Computed values

| Crystal | Method | Remark | Harmonic Allen-Feldman heat conductivity at 300 K [W/m·K] | Thermal diffusivity at 300 K [mm²/s] |
|---|---|---|---|---|
| amorphous Si0.8Al0.2O0.41N | r²SCAN+rVV10 | a learned potential made the glass; this method failed its lab check; its conductivities tend to be low | 1.34 | 0.629 |
| amorphous Ta55La18Nb16Hf11 oxide | r²SCAN+rVV10 | a learned potential made the glass; this method failed its lab check; its conductivities tend to be low | 0.681 | 0.303 |
| amorphous ZnO–SnO2–Ga2O3 (66.3 mol% ZnO, 30.1 mol% SnO2, 3.6 mol% Ga2O3) | r²SCAN+rVV10 | a learned potential made the glass; this method failed its lab check; its conductivities tend to be low | 0.807 | 0.304 |
| amorphous Ge34As26Te40 (at.%) | r²SCAN+rVV10 | a learned potential made the glass; this method failed its lab check; its conductivities tend to be low | 0.149 | 0.113 |